[HSE06] trigonal Ce2O2S (space group P-3m1), (11-20) surface plane, thickness t = 3.9 Å (remark: doubtful): electron affinity = 1.52 eV
[r2SCAN] orthorhombic In2STe2 (space group Imm2), (1 0 0) surface plane, thickness t = 4.4 Å: electron affinity = 3.82 eV